Computed values

With RPBE ΔSCF on r2SCAN+rVV10 geometries, we obtain for a Si atom (in SiH3; bonded to 3 H, and to 2 Ta of the surface; one of 2 alike) of reacted Si2H6 (split into 2 × SiH3 (on Ta)) on clean, distorted cubic TaN(100) surface (coverage 0.65 × 10¹⁴ cm⁻²) (remark: not checked against measurements; the thin slab distorts; the surface is metastable, as it has a lower form; the slab is probably too thin, so it may be 0.4 eV off; other products may be lower) a core-level Si 2p3/2 binding-energy shift (relative to Si bonded to 3 H and Si in gaseous Si2H6, after adding the adsorbate-free surface's work function) of -3.23 eV.